[r2SCAN ΔSCF] reduced-density amorphous InGaZnO₄ (ρ = 5.24 g cm⁻³), Zn atom (neighbours O at 1.82, 1.94 and 1.97 Å; nearest metal Ga at 2.67 Å; 1.77 Å from the defect) at an O vacancy (charge +2; the missing O was bonded to 1 Ga and 3 Zn; nearest metals Zn at 1.8 Å, Ga at 2.0 Å, Zn at 2.8 Å, Zn at 2.8 Å and In at 3.5 Å) (remark: not checked against measurements; a learned potential made the glass; includes a lasting rearrangement of the glass; without the cell's charged background, about 0.2 eV higher per unit of positive charge): XPS chemical shift ΔE_b of the Zn 2p level relative to its mean in the defect-free film = 0.64 eV
[CCSD(T)//ωB97X-D3(BJ)] gas-phase dissociative electron attachment e⁻ + InMe(O2CH) → In(O2CH)⁻ + CH3 (remark: not checked against measurements): thermochemical onset at 0 K = 0.39 eV
[transition-state theory on rev-vdW-DF2//r2SCAN+rVV10] amorphous Si3N4 with 4.3 NH2 and 4.3 NH per nm², reaction Mo(CO)6 → MoC6O6(NH2)* (in which the surface's Si-N bond parts, with what it took from the surface in brackets) at a full inhibitor layer of CF3COOH (bound by CF3COOH + NH2* → C2O2F3* + NH3; 3.4 per nm²), less one molecule per cell,, 1.16 nm² cell, gas at 10 Pa (remark: not checked against measurements; its edge-sharing tetrahedra may be unusually reactive; one patch of a glass that a learned potential made; the slab has a lower form; with estimated vibrations): log k (base 10, k in s⁻¹) for the surface reaction from the adsorbed state at 250 °C = -8.8
[transition-state theory on HSE06-D3(BJ)//r2SCAN+rVV10 with a ωB97M-V cluster correction] Si(110), with one H on each top Si atom, etch step (*Si)(*SiH)2SiH + HF(g) → (*SiH)2SiHF + *SiH (HF breaking the Si-Si back bond), 1.25 nm² cell (remark: r2SCAN+rVV10 missed its lab check on barriers): log base 10 of the number of barrier crossings per second per open site from the gas at 25 °C and 1 Torr = -28.2, log base 10 of the number of barrier crossings per second per open site from the gas at 250 °C and 1 Torr = -14.6, log base 10 of the number of barrier crossings per second per open site from the gas at 600 °C and 1 Torr = -7.4, log10 of the elementary-step rate constant in s⁻¹ from the adsorbed state at T = 25 °C = -21.4
[ωB97M-V with measured sublimation enthalpies and rev-vdW-DF2's formation energy of the solid] the reaction NiCp(NO)(g) + 2 SiH4(g) → NiSi2(s) + CpH(g) + 7/2 H2(g) + NO(g) (remark: this method missed its lab check): enthalpy of reaction at 298 K = -1.92 eV
[HSE06 on r2SCAN geometries] Al interstitial in a-Zn₂SiO₄, charge +1, mean over cells (remark: not checked against measurements; a learned potential made the glass; charge or spin leaves the guest in some cells): energy barrier to migrate 10 Å from the most stable site = 3.89 eV
[HISS] V_O defect in amorphous Ga-Zn oxide, Ga/Zn = 2/1, 168-atom sample no. 3 (remark: a learned potential made the glass; not checked against measurements): effective long-range hopping barrier with the deepest site as energy zero, charge +2 = 1.90 eV
[RPBE//rev-vdW-DF2] H-elimination step cyclo[C(CH₂CH₃)CH₂CH₂CH₂CHCH]* → cyclo[C(CH₂CH₃)CH₂CH₂CHCHCH]* + H* on an Ru(0001) slab (remark: not checked against measurements): reaction energy at infinite separation of the adsorbed species = -0.22 eV
[ωB97M-V//ωB97X-D3(BJ)] gas-phase dissociative electron attachment e⁻ + Hacac → CH3C(O)CHC(CH2)OH + H⁻, parent molecule: acetylacetone (enol) (remark: not checked against measurements): thermochemical onset at 0 K = 3.13 eV
[r2SCAN+rVV10] a-SiO₂ with 4.1 F atoms/nm², etch step (*O)2SiF2 + HF(g) + HF(g) → (*O)SiF3 + *OH + HF(g) (HF breaking the Si-O back bond, with a second HF as the proton's relay), at the Si that starts bonded to F at 1.56, F at 1.58, O at 1.60 and O at 1.61 Å, whose 1.61 Å bond breaks, 1.45 nm² cell (remark: one patch of a glass that a learned potential made; one site of one small amorphous model; the surface is metastable, as it has a lower form; charges from the smooth valence density): Bader charge on the reacting O in the TS = -1.57 e, Bader charge on the reacting Si in the TS = 3.29 e
[DD-r2SCAN] w-AlN, Al-site Hg (HgAl), net spin 2 μB at charge +1 and 1 μB at charge 0: transition level ε(+1/0) measured from the VBM = 1.06 eV, donor ionization energy (+1/0) = 5.58 eV
[HSE06] gallium dangling bond back-bonded to three nitrogen atoms near the interface of Si₃N₄ on polar GaN faces, 0.6 Å into the GaN from interface 1, the Ga face, (0001), of GaN against Si3N4, total charge 0, reaction: Ga-H + H′2 → Ga-H′ + HH′ (remark: one path at one site in one model; not checked against measurements): relative energy of the initial configuration (zero: neutral passivated defect alone + gaseous H₂) = 0.87 eV, TS energy vs. isolated neutral passivated site + H₂(g) = 2.00 eV, final-state energy minus the summed energies of the separate neutral passivated site and gas-phase H₂ molecule = 0.87 eV
[optB88-vdW//rev-vdW-DF2] dissociation of Si(CH₃)₃(OC(CH₃)(CHC(CH₃)(O)))* into acac* and Si(CH₃)₃* on the Mo(110) surface, acac: acetylacetonate (remark: not checked against measurements): reaction energy at infinite separation of the adsorbed species = -0.47 eV
[r2SCAN+rVV10] Al,F-codoped polar orthorhombic HfO₂ (Pca2₁) with Al on 12.5% of cation sites and F on 6.25% of anion sites, stress-free, one quasi-random Hf28Al4O60F4 cell, uniform polarization reversal with oxygen crossing the cation planes, through Pbcm (remark: a more distorted form of the stress-free polar phase is lower): V‡ per cation site = 31.88 Å^3, theoretical VBM–CBM gap (at the transition state) = 4.60 eV
[ωB97X-D3(BJ)] reaction intermediate of Pt(PF₃)₃ + H₂ → PtH₂(PF₃)₃ (oxidative addition, gas phase), singlet, with both the old and the new bonds: entropy relative to the separated reactants at 298 K and 1 bar = -97.2 J/(mol K), net charge of the first reactant fragment from Hirshfeld population analysis = -0.04 e
[RPBE ΔSCF on r2SCAN+rVV10 geometries] bare TiN(100), C atom (in C8H10O2Ru; bonded to 2 H, C and Ru; one of 2 alike) of the adsorbed product of the step Ru(dmbd)(CO)3 → Ru(dmbd)(CO)2* + CO* (dmbd = 2,3-dimethylbutadiene), coverage 0.86 per nm² (remark: its lab check passed, but had no case like this; the product may have lower forms; the hole is probably overscreened in this small cell; a charge-transfer final state, so the main line may lie higher): C 1s XPS peak position on a Fermi-referenced binding-energy scale calibrated with one measured line = 283.94 eV
[HSE06] wurtzite GaN alloyed with Sc at 50% of cation sites, with Sc filling contiguous (0001) planes in turn, stress-free, Ga24Sc24N48 cell (remark: not checked against measurements): static dielectric constant perpendicular to c at fixed strain = 10.98, clamped static relative permittivity along the c axis = 12.01
[rev-vdW-DF2] transition state for diffusion of H into the Si-terminated tetragonal WSi2(112) surface, 1.2 H atoms/nm², between its most stable site on the surface and that up to 2.15 Å deep: largest host-lattice atomic displacement u_max = 0.46 Å, host-lattice strain energy = 0.71 eV
[r2SCAN with a full core hole] amorphous indium gallium oxide with an atomic In:Ga ratio of 1:1, O atom (neighbours Ga at 1.89 Å (which has 4 O), In at 2.05 Å (4 O), In at 2.10 Å (5 O); 2.53 Å from the defect) at an O vacancy (charge +2; the missing O was bonded to 3 In and 1 Ga; nearest metals In at 2.2 Å, Ga at 2.3 Å, In at 2.5 Å, In at 2.6 Å and Ga at 3.8 Å), 1 eV broadening, energy scale calibrated to ZnO's measured peak (remark: such values missed their lab check; a learned potential made the glass): X-ray absorption onset E_onset at the O K edge (0.25 Mb criterion) = 531.82 eV, E_centroid (O K-edge XAS, 528–548 eV) = 538.45 eV, O K-edge XAS peak position (1st of 4 peaks) = 533.2 eV, energy of the 2nd of 4 peaks in the O K-edge XANES = 535.4 eV, E_peak (O K-edge absorption, peak 3 of 4) = 537.7 eV, O K-edge XANES peak energy (peak 4 of 4) = 543.9 eV
[r2SCAN] AlNi in Pm3̄m, one P atom captured by the Al monovacancy, P next to 8 Ni and 6 Al, including the vacancy's formation, P taken from PH3 with release of H2, removed Al referred to the pure element (remark: not checked against measurements): solution energy without ZPE correction = 1.20 eV, E_sol (with ZPE) = 1.00 eV
[ωB97X-D3(BJ)] gaseous Si(GeH3)Cl3, name: trichloro(germyl)silane: ZPE = 0.811 eV, lowest normal-mode frequency (harmonic) = 91 cm⁻¹, max. harmonic vib. freq. = 2204 cm⁻¹
[HSE06 on r2SCAN geometries] amorphous In-Ga-Zn oxide (In:Ga:Zn = 4:1:1), Zn atom (neighbours O at 1.91, 2.00, 2.03 and 2.43 Å; H at 1.81 Å; nearest metal Ga at 2.98 Å; 1.81 Å from the defect) at interstitial H (charge 0; as H on metal; nearest metals Zn at 1.8 Å, Zn at 2.3 Å, Zn at 2.3 Å, Ga at 2.3 Å and Ga at 2.5 Å) (remark: a learned potential made the glass; the structure isn't a minimum in HSE06; this form is never the stable one in HSE06): s-orbital spin population in the atom's PAW sphere = 0.008 electrons, p-orbital spin population in the atom's PAW sphere = 0.024 electrons, l = 2 spin population in the atom's PAW augmentation sphere = 0.036 electrons
[rev-vdW-DF2] CHCC(O)CHC adsorbed on Ir(211): net QTAIM charge on the adsorbate = -0.77 e, adsorption-induced work function change at a coverage of one adsorbate per 1.09 nm² = 0.10 eV, highest harmonic wavenumber of the adsorbate = 3072 cm⁻¹
[r2SCAN] AlSc in Pm3̄m, interstitial Sc (Scᵢ) (remark: not checked against measurements; its lowest form is Sc on Al's site plus Al interstitial; uses lower magnetic states in which it wasn't relaxed): effective formation energy at 300 °C and exact stoichiometry = 3.81 eV, complex binding energy (Sc on Al's site and Al interstitial, positive means attraction) = 0.30 eV
[binary-encounter-Bethe (BEB) theory on Hartree-Fock orbitals with an ωB97M-V threshold] gaseous MoCl2(CO)2, name: dicarbonyldichloromolybdenum (remark: not checked against measurements; Hartree-Fock's electronic state may differ from DFT's): maximum total ionisation cross section by electron impact = 15.4 Å², E(σ_max) for electron-impact ionization = 80 eV
[r2SCAN ΔSCF] amorphous indium zinc oxide with an atomic In:Zn ratio of 1:2, In atom (neighbours O at 2.06, 2.08, 2.17, 2.20 and 2.23 Å; nearest metal Zn at 2.90 Å), defect-free, quenched sample 2 (remark: not checked against measurements; a learned potential made the glass): XPS chemical shift ΔE_b of the In 3d level relative to its mean in the defect-free film = 0.22 eV
[transition-state theory with Eckart tunneling on ωB97M-V//ωB97X-D3(BJ)] abstraction MoO₂I₂(g) + CH₃(g) → MoO₂I(g) + CH₃I(g) (remark: not checked against measurements; part of the path wasn't followed, so the barrier may be higher): log10 k at 100 °C (high-pressure limit, k in cm³ molecule⁻¹ s⁻¹) = -16.2, log10 k at 200 °C (high-pressure limit, k in cm³ molecule⁻¹ s⁻¹) = -15.4, log10 k at 300 °C (high-pressure limit, k in cm³ molecule⁻¹ s⁻¹) = -14.9, log10 k at 400 °C (high-pressure limit, k in cm³ molecule⁻¹ s⁻¹) = -14.5
[r2SCAN+rVV10//rev-vdW-DF2] the reaction CH2CH* → C2H2* + H* on W(110) (remark: the same calculation in rev-vdW-DF2 missed its lab check): forward activation barrier from the adsorbed reactant = 0.04 eV
[LAK on r2SCAN geometries] amorphous multicomponent oxide with In, Ga and Zn cations in a mole ratio of 1:3:2, O atom (bonded to 3 Ga and 1 Zn; to 2 Ga and 1 Zn without the defect; 3.76 Å from the defect) at interstitial H (charge -1; as a hydroxyl; nearest metals Ga at 2.4 Å, Zn at 2.6 Å, In at 3.0 Å, Ga at 3.1 Å and Zn at 3.3 Å) (remark: such values missed their lab check; a learned potential made the glass; metals trap two of the electrons, and in HSE06 such forms are almost never as stable as charge +1; includes a lasting rearrangement of the glass): ¹⁷O quadrupole coupling constant (C_Q) = 2.89 MHz
[LDA] Ruddlesden–Popper (RP) compound Sr₃Zr₂O₇, stress-free, space group Cmc21, the ideal Ruddlesden-Popper cell's axes a ≤ b (remark: this method missed its lab check): a-axis length = 4.068 Å, b lattice parameter = 4.068 Å, c = 20.583 Å, cell volume per formula unit = 170.29 Å^3
[scalar-relativistic r2SCAN] niobium–palladium neutral-atom pair in isolation, lowest electronic state found, positive if the Pd end is positive: dipole moment at a separation of 0.7 Å = -3.80 D, dipole moment at a separation of 0.8 Å = -3.79 D, dipole moment at a separation of 0.9 Å = -4.03 D, dipole moment at a separation of 1 Å = -4.27 D, dipole moment at a separation of 1.1 Å = -3.11 D, dipole moment at a separation of 1.2 Å = -0.65 D
[r2SCAN + Boltzmann transport with electron-phonon scattering] BiPd in P6₃/mmc (remark: this method missed its lab check): electrical resistivity due to phonon scattering at 295 K, current along a = 10.4 μΩ-cm, phonon-limited electrical resistivity along c at 295 K = 13.3 μΩ-cm, 295 K lattice-scattering resistivity ρ_ph (harmonic mean over the three principal axes) = 11.2 μΩ-cm, electron mean free path λ at 295 K, from the ρλ product and the phonon-limited resistivity = 9.33 nm